r2SCAN+rVV10 gives Bi2I5Cl [Cm] a density of 5.40 g/cm³ and a cohesive energy of 2.30 eV/atom. r2SCAN+rVV10 predicts that Lu2HBr2 [R-3m, No. 166] has a density of 7.67 g/cm³, an energy above competing phases of 130 meV/atom, a cohesive energy of 4.13 eV/atom and a states at Fermi level of 0.65 per eV per atom. DFT-r2SCAN gives TaSbO4 [P-1, No. 2] a density of 7.32 g/cm³ and a cohesive energy of 6.02 eV/atom. Experiment gives TaSbO4 (stibiotantalite, Pna21) a density of 7.46 g/cm³. DFT-r2SCAN predicts that ilmenite BiAgO3 has a density of 8.23 g/cm³, an energy above competing phases of 61 meV/atom, a cohesive energy of 3.40 eV/atom and a states at Fermi level of 0.15 per eV per atom. Experimentally, it has a density of 8.18 g/cm³ (ilmenite-type, 296 K, from unit cell, neutron powder diffraction). DFT-r2SCAN gives LaOsGe3 [I4mm] a density of 9.00 g/cm³, a cohesive energy of 5.30 eV/atom and a states at Fermi level of 0.384 per eV per atom. DFT-r2SCAN predicts that PtSr3 [Cmcm, No. 63] has a density of 4.97 g/cm³, an energy above competing phases of 30 meV/atom, a cohesive energy of 3.31 eV/atom and a states at Fermi level of 0.44 per eV per atom. r2SCAN+rVV10 gives V2O5 [C2/m, No. 12] a density of 3.24 g/cm³, an energy above competing phases of 42 meV/atom and a cohesive energy of 5.91 eV/atom. When V2O5 (Pmmn) is measured, the density is 3.357 g/cm³. When V2O5 (orthorhombic, Pmmn) is measured, the cohesive energy is 5.629 eV per atom (atomization energy at 0 K). DFT-r2SCAN gives PtNa2H2 [Immm, No. 71] a density of 5.85 g/cm³, an energy above competing phases of 5 meV/atom, a cohesive energy of 2.88 eV/atom and a states at Fermi level of 0.10 per eV per atom. DFT-r2SCAN gives RaCd2As2 [I4/mmm] a density of 7.23 g/cm³, an energy above competing phases of 24 meV/atom and a cohesive energy of 2.58 eV/atom. DFT-r2SCAN predicts that AuRbN4 [I4/mmm, No. 139] has a density of 3.44 g/cm³, an energy above competing phases of 119 meV/atom and a cohesive energy of 3.92 eV/atom. DFT-r2SCAN predicts that Y2CaO3Te [P4_2/mnm, No. 136] has a density of 4.89 g/cm³, an energy above competing phases of 90 meV/atom and a cohesive energy of 6.24 eV/atom. DFT-r2SCAN gives Pd3Nb2S8 [Pbam, No. 55] a density of 4.67 g/cm³, an energy above competing phases of -17 meV/atom and a cohesive energy of 4.58 eV/atom. DFT-r2SCAN gives BeSeO4 [I-4, No. 82] a density of 3.27 g/cm³, an energy above competing phases of -63 meV/atom and a cohesive energy of 4.38 eV/atom. DFT-r2SCAN predicts that Ca2ReH7 [Imm2] has a density of 4.32 g/cm³, an energy above competing phases of -94 meV/atom and a cohesive energy of 3.34 eV/atom. r2SCAN+rVV10 gives GeIr2Se3 [P21] a density of 10.81 g/cm³, an energy above competing phases of 10 meV/atom, a cohesive energy of 5.01 eV/atom and a states at Fermi level of 0.03 per eV per atom. DFT-r2SCAN gives BeTiB [P6_3/mmc, No. 194] a density of 3.87 g/cm³, an energy above competing phases of 86 meV/atom, a cohesive energy of 5.49 eV/atom and a states at Fermi level of 0.29 per eV per atom. DFT-r2SCAN predicts that Nb3As2Se5 [P4_2/mnm, No. 136] has a density of 7.12 g/cm³, an energy above competing phases of 67 meV/atom and a cohesive energy of 4.55 eV/atom. DFT-r2SCAN gives Cs2Te3 [Cmc2_1, No. 36] a density of 4.58 g/cm³, an energy above competing phases of -25 meV/atom and a cohesive energy of 2.56 eV/atom. DFT-r2SCAN gives BaGeN2 [I-42d, No. 122] a density of 6.27 g/cm³, an energy above competing phases of 60 meV/atom and a cohesive energy of 4.50 eV/atom. r2SCAN+rVV10 predicts that ZnBaSbP [P4/nmm, No. 129] has a density of 5.69 g/cm³, an energy above competing phases of 40 meV/atom, a cohesive energy of 3.39 eV/atom and a states at Fermi level of 0.12 per eV per atom. r2SCAN+rVV10 predicts that Pb3BaSe4 [Pm-3m, No. 221] has a density of 7.24 g/cm³, an energy above competing phases of 23 meV/atom and a cohesive energy of 3.85 eV/atom. DFT-r2SCAN predicts that LiNO3 [R-3c, No. 167] has a density of 2.42 g/cm³, an energy above competing phases of -268 meV/atom and a cohesive energy of 4.01 eV/atom. In experiments on it, the density is 2.38 g/cm³ (given as specific gravity). DFT-r2SCAN predicts that RuThI [P-3m1, No. 164] has a density of 7.98 g/cm³, an energy above competing phases of 35 meV/atom, a cohesive energy of 5.37 eV/atom and a states at Fermi level of 0.49 per eV per atom. DFT-PBEsol predicts that Zr2CSb [P6_3/mmc, No. 194] has a density of 7.51 g/cm³ and a states at Fermi level of 0.52 per eV per atom.